* gaseous Co(NH2)(cod), name: amido(1,5-cyclooctadiene)cobalt: PBE0-D3(BJ)//ωB97X-D3(BJ) (remark: not checked against measurements) VIE 6.60 eV, adiabatic ionisation potential (AIP) 5.90 eV, adiabatic EA 0.41 eV, VDE (anion) 0.55 eV
* initially clean anatase TiO$_{2}$(001) after substitution of 3.1 O atoms per nm², each by 2 Cl, 1.28 nm² surface cell: r2SCAN+rVV10 (remark: a rebuilt layer, which a real surface needn't reach; the starting surface has a lower form) valence-band maximum (VBM) of the upper half-slab on the absolute vacuum scale -8.38 eV, LUMO level of the upper half of the slab relative to vacuum -5.74 eV